DFT results

At the GGA-PBEsol level, neutral antisite Se on the S sublattice (site 1 of 3) in Hg8S3Se3Te2 [P3m1] (48-atom supercell, referenced to the pure elements) (remark: doubtful: it includes the strain energy of another functional's geometry) shows a formation energy of 0.15 eV.